Computed values

A Ga atom (bonded to 4 O; 2.06 Å from the defect) at an O vacancy (charge +2; the missing O was bonded to 1 In and 2 Ga; nearest metals Ga at 2.1 Å, In at 2.3 Å, Ga at 3.1 Å, Ga at 3.5 Å and In at 3.6 Å) in amorphous In-Ga oxide (In:Ga = 1:5) was studied in LAK on r2SCAN geometries (remark: such values missed their lab check; a learned potential made the glass; the sign means little, as η is near 1), where its ⁷¹Ga quadrupolar coupling constant C_Q equals -23.3 MHz.